Simulation summary

## Zr2As2TeS (space group Imm2, No. 44)
DFT-r2SCAN results
V_zz(As): 22.2 ×10²¹ V/m²
EFG asymmetry parameter η at the As site: 0.32
abs(C_Q) for As: 167 MHz
maximum arsenic nuclear quadrupole resonance (NQR) frequency: 84.9 MHz
V_zz(Te): 13.9 ×10²¹ V/m²
EFG asymmetry parameter η at the Te site: 0.46

## Sc4C2F3 (space group P-3m1)
r2SCAN+rVV10 results
V_zz(C): 0.40 ×10²¹ V/m²
EFG asymmetry parameter η at the C site: 0.00

## Pd8AgGa2 (space group C2/m, No. 12)
DFT-r2SCAN results
V_zz(Ag): -1.37 ×10²¹ V/m²
EFG asymmetry parameter η at the Ag site: 0.65
V_zz(Ga): -3.27 ×10²¹ V/m²
EFG asymmetry parameter η at the Ga site: 0.93
abs(C_Q) for Ga: 13.5 MHz
maximum gallium nuclear quadrupole resonance (NQR) frequency: 7.66 MHz

## Y4C2BiSb (space group P-6m2, No. 187)
DFT-r2SCAN results
V_zz(Sb): -33.7 ×10²¹ V/m²
EFG asymmetry parameter η at the Sb site: 0.00
abs(C_Q) for Sb: 442 MHz
maximum antimony nuclear quadrupole resonance (NQR) frequency: 133 MHz